rhombohedral ZrCdN2 (R-3m) | DFT (PBEsol) | bulk modulus: 190 GPa